Crystal  Symmetry  Theory  Magnetic moment per atom [μ_B/atom]
Cu5Sb4Te5  Imm2  r2SCAN meta-GGA  0.0
Rb2Ir3Ge2As  Cmcm  r2SCAN meta-GGA  0.0
Cs2SrTaO4F  Cmcm  r2SCAN meta-GGA  0.0
RhNbO4 (rhodium niobium oxide)  Pca21  r2SCAN meta-GGA  0.0
NiPd3AlGe3  Pm  r2SCAN meta-GGA  0.0
AgCa2IO6  Pnnm  HSE06 hybrid DFT  0.0
KY4Ge5  Cmcm  r2SCAN meta-GGA  0.0
KLiO (potassium lithium oxide)  P4/nmm  r2SCAN meta-GGA  0.0
Ca3Sc7Pt9  R3m  r2SCAN meta-GGA  0.0
Sr3CaO4 (strontium calcium oxide)  Pm-3m  r2SCAN+rVV10  0.0
BiZr31O64 (bismuth zirconium oxide)  Cm  r2SCAN meta-GGA  0.0
RbY7Te20 (rubidium yttrium telluride)  Cm  r2SCAN+rVV10  0.0
HgTa28Te4Se4  Cmcm  r2SCAN+rVV10  0.0
Ag3ReO4Te  P213  r2SCAN meta-GGA  0.0
Ag6Hg3In2 intermetallic  P-3  r2SCAN meta-GGA  0.0
calcium ferrite-type magnesium aluminate  -  r2SCAN+rVV10  0.0
Hf2ZrB6  P6/mmm  r2SCAN meta-GGA  0.0
ThRu2Si2  I4/mmm  r2SCAN+rVV10  0.0
Cs2ZnSe2 (cesium zinc selenide)  I4/mmm  r2SCAN+rVV10  0.0
ScMoO3  R-3  r2SCAN+U  0.0
Sc4ZnCuSr4Ba2LiO10Te4  C222  r2SCAN meta-GGA  0.0
RbGeB3O7  Pna21  r2SCAN meta-GGA  0.0
NbCsSBr4  C2  rev-vdW-DF2  0.0
Ni9Pt7  R-3m  r2SCAN meta-GGA  0.6
Ti4Sb7Se17  P1  r2SCAN+D4  0.0
CsPt3In5Ga intermetallic  P-3m1  r2SCAN+rVV10  0.0
Cu4Sn3As (copper tin arsenide)  P3m1  r2SCAN+rVV10  0.0
Sr7Cu16SnO24 (strontium copper tin oxide)  Pmm2  r2SCANh  0.0
Mg2RuZn3 intermetallic  R-3m  r2SCAN meta-GGA  0.0
MnTiO4 (manganese titanium oxide)  P42/m  r2SCAN+U  0.0
K2Nb5O9 (potassium niobium oxide)  P4/mmm  r2SCAN meta-GGA  0.0
Sr10Nb6O25 (strontium niobium oxide)  P-6  r2SCAN+rVV10  0.0